Within DFT-PBEsol, a neutral Pd self-interstitial in Ca2Pd4AlGe3 in P-4m2, tetragonal (simulation box of 30 atoms) is found to have a density of states within about 0.4 eV of the Fermi energy of 0.475 states/eV per atom.

Within HSE12, a neutral vacant As site in ZrNi5As in P4/mmm, tetragonal (simulation box of 28 atoms) is found to have a density of states within about 0.4 eV of the Fermi energy of 0.161 states/eV per atom.

Within DFT-PBEsol, an In atom occupying an Ag lattice site in SrLa2Ag2Al7 in C2/m, monoclinic (substitution level 1/6) is found to have a density of states within about 0.4 eV of the Fermi energy of 0.403 states/eV per atom.

La substituting for Nb in Nb in Im-3m (1 in 32) was studied in DFT-PBEsol, where its density of states within about 0.4 eV of the Fermi energy equals 1.368 states/eV per atom.

Within MS-PBEl, Co substituting for Pt in La2PtAuZn4 in Amm2 (1 in 4) is found to have a density of states within about 0.4 eV of the Fermi energy of 0.538 states/eV per atom.

Within SOGGA11, Ta4CoNi in Cmme, orthorhombic is found to have a density of states within about 0.4 eV of the Fermi energy of 0.925 states/eV per atom.

Within DFT-HSE06, La3HfSb5 in P6_3/mcm, hexagonal is found to have a density of states within about 0.4 eV of the Fermi energy of 0.245 states/eV per atom.

A neutral Pt vacancy (12-fold site) in CaMg2Pt9 in R-3m (36-atom cell) was studied in DFT-HSE06, where its density of states within about 0.4 eV of the Fermi energy equals 0.452 states/eV per atom.

Within r2SCAN+SOC, Hf4AlP in I422, tetragonal is found to have a density of states within about 0.4 eV of the Fermi energy of 0.420 states/eV per atom.

Al substituting for Mn in MnCo2Ge in Fm-3m (12.5% Al) was studied in DFT-r2SCAN, where its density of states within about 0.4 eV of the Fermi energy equals 0.371 states/eV per atom, its spin polarisation near the Fermi level equals 52.94 %, its net magnetic moment of the simulation cell (spin only) equals 36.3 μB and its largest local magnetic moment (spin contribution) equals 3.284 μB.

An Os atom occupying a Ru lattice site in Ru2B3 in P6_3/mmc, hexagonal (substitution level 1/16) was studied in HISS+SOC, where its density of states within about 0.4 eV of the Fermi energy equals 0.145 states/eV per atom.

A Zn atom occupying a Ga lattice site in LaPd4Ga in Cmmm, orthorhombic (substitution level 1/6) was studied in HSEsol, where its density of states within about 0.4 eV of the Fermi energy equals 0.255 states/eV per atom.

A Hf atom occupying a W lattice site in WAl5 in P6_322, hexagonal (substitution level 1/6) was studied in LAK, where its density of states within about 0.4 eV of the Fermi energy equals 0.218 states/eV per atom.

A Zn atom occupying a Si lattice site in Nb5Si2P in Fmmm, orthorhombic (substitution level 1/8) was studied in DFT-HSE06, where its density of states within about 0.4 eV of the Fermi energy equals 0.373 states/eV per atom.

Within DFT-r2SCAN, a Zn atom occupying a Pt lattice site in PtAg3 in Pm-3m, cubic (substitution level 1/8) is found to have a density of states within about 0.4 eV of the Fermi energy of 0.248 states/eV per atom.

Within HSE03, YScSe2 in P-3m1, trigonal is found to have a density of states within about 0.4 eV of the Fermi energy of 0.505 states/eV per atom.

Ca2Cu in Pnma was studied in DFT-PBEsol, where its density of states within about 0.4 eV of the Fermi energy equals 0.780 states/eV per atom.

A Cu atom occupying a Ta lattice site (12-fold site) in Ta3B2 in P4/mbm, tetragonal (8.33% Cu doping) was studied in DFT-PBEsol, where its density of states within about 0.4 eV of the Fermi energy equals 0.322 states/eV per atom.

A neutral Y self-interstitial in Y5Au2Sb in I4/mcm, tetragonal (simulation box of 32 atoms) was studied in SCAN+rVV10, where its density of states within about 0.4 eV of the Fermi energy equals 0.739 states/eV per atom.

Within r2SCAN+SOC, a neutral Rh antisite on the Sn site (site 1 of 3) in Ba2RhIr3Sn4 in P-4m2, tetragonal (simulation box of 30 atoms) is found to have a density of states within about 0.4 eV of the Fermi energy of 0.623 states/eV per atom.

SrPdSb in P6_3/mmc, hexagonal was studied in LAK, where its density of states within about 0.4 eV of the Fermi energy equals 0.712 states/eV per atom.

A P atom occupying a S lattice site in Zr4CuSe4S4 in I-4m2, tetragonal (substitution level 1/8) was studied in GFN1-xTB (tight binding), where its density of states within about 0.4 eV of the Fermi energy equals 1.518 states/eV per atom.

Within DFT-r2SCAN, MnRuBi3P in Pm (remark: not the ground state) is found to have a density of states within about 0.4 eV of the Fermi energy of 0.510 states/eV per atom, a spin polarisation near the Fermi level of -1.32 %, a largest local magnetic moment (spin contribution) of 3.882 μB and an alloy formation enthalpy from the P2/m parent compounds MnRuP4 and MnRuBi4 of 80.57 meV per atom.

Within DFT (LDA), Hf3Si2 in P4/mbm, tetragonal is found to have a density of states within about 0.4 eV of the Fermi energy of 0.677 states/eV per atom.